Computed values

[HSE06+D3(BJ)//r2SCAN+rVV10] a 2-atom Al cluster on hydroxylated α-Al2O3(0001), with 15.3 bridging OH per nm², unreacted with the surface (remark: the same calculation in r2SCAN+rVV10 missed its lab check): energy of the heaped or upright form less the flat-lying form = 0.00 eV
[GGA-PBEsol] supported Cu_4 cluster on a single layer of MoTe₂, unreacted with the surface (remark: the same calculation in r2SCAN+rVV10 missed its lab check): energy of the heaped or upright form less the flat-lying form = -0.10 eV
[GGA-PBEsol] gold cluster containing 2 atoms, supported on ruthenium(0001), unreacted with the surface (remark: the same calculation in r2SCAN+rVV10 missed its lab check): energy of the heaped or upright form less the flat-lying form = 1.89 eV
[GGA-PBEsol] 6-atom molybdenum nucleus on the clean MgO(100) surface, unreacted with the surface (remark: the same calculation in r2SCAN+rVV10 missed its lab check; the flat form isn't level): energy of the heaped or upright form less the flat-lying form = -1.72 eV
[GGA-PBEsol] 5-atom silver nucleus on the clean GaN(101̄0) surface, unreacted with the surface (remark: the same calculation in r2SCAN+rVV10 missed its lab check): energy of the heaped or upright form less the flat-lying form = 0.22 eV
[rev-vdW-DF2] W_4 on clean Si(100)-p(2×2) with buckled dimers, unreacted with the surface (remark: the same calculation in r2SCAN+rVV10 missed its lab check; an atom lies within the surface; a much lower form may have been missed; rests on an intact structure that is metastable against reacting with the surface; the flat form isn't level): energy of the heaped or upright form less the flat-lying form = 1.07 eV
[r2SCAN+rVV10] 4-atom Mo cluster on bare Si0.5Ge0.5(100), with buckled dimers (p(2×2)), unreacted with the surface (remark: this method missed its lab check; may include a change of the surface itself; an atom lies within the surface; a much lower form may have been missed; rests on an intact structure that is metastable against reacting with the surface; the heaped form may be barely stable, or a saddle; the flat form isn't level): energy of the heaped or upright form less the flat-lying form = 0.70 eV
[rev-vdW-DF2] supported Pd_6 cluster on a single layer of MoS₂, unreacted with the surface (remark: the same calculation in r2SCAN+rVV10 missed its lab check): energy of the heaped or upright form less the flat-lying form = 0.08 eV
[rev-vdW-DF2] supported Ru_5 cluster on a single layer of MoSe₂, unreacted with the surface (remark: the same calculation in r2SCAN+rVV10 missed its lab check; the flat form isn't level): energy of the heaped or upright form less the flat-lying form = -1.32 eV
[RPBE] a 6-atom Mo cluster on bare θ-TaN(0001), ending in Ta, unreacted with the surface (remark: the same calculation in r2SCAN+rVV10 missed its lab check; a larger cell may hold a lower, longer shape): energy of the heaped or upright form less the flat-lying form = 0.78 eV
[r2SCAN+rVV10] silver cluster containing 4 atoms, supported on cobalt(0001), unreacted with the surface (remark: this method missed its lab check): energy of the heaped or upright form less the flat-lying form = 0.79 eV
[HSE06+D3(BJ)//r2SCAN+rVV10] adsorbed Pt4 cluster on otherwise adsorbate-free wurtzite ZnO(101̄0), unreacted with the surface (remark: the same calculation in r2SCAN+rVV10 missed its lab check; rests on an intact structure that is metastable against reacting with the surface; the flat form isn't level): energy of the heaped or upright form less the flat-lying form = -0.21 eV